First-principles data

Calculations on an extra potassium atom in organosilicate glass (SiCOH) with one methyl group per three Si (defect charge +1, energetically preferred site of each cell, arithmetic mean over cells) with r²SCAN (remark: this method missed its lab check; the glass is a bond-switching model) yield a nearest-neighbor distance of K of 2.77 Å.
With r²SCAN, we obtain for potassium interstitial at the extrinsic Frank partial in Si in Fd-3m, No. 227 (Burgers vector 1/3⟨111⟩, line along ⟨110⟩, fault plane (111), core structure: 5/7 ring, with every atom fourfold, one defect per 15.4 Å of line) a d_min(K–X) in bulk, X = any neighboring atom, charge state +1 of 2.59 Å and a Lowdin charge of K, bulk defect in charge state +1 of 0.85 e.
Calculations on an interstitial K atom in organosilicate glass (SiCOH) with 25% CH2 bridges (defect charge +1, energetically preferred site of each cell, arithmetic mean over cells) with r²SCAN (remark: this method missed its lab check; the glass is a bond-switching model) yield a nearest-neighbor distance of K of 2.63 Å.
Calculations on an excess K atom in non-crystalline Si2N2O (defect charge +1, energetically preferred site of each cell, arithmetic mean over cells) with r²SCAN (remark: this method missed its lab check; a learned potential made the glass; the guest binds to a flaw of the glass in some cells) yield a nearest-neighbor distance of K of 2.63 Å.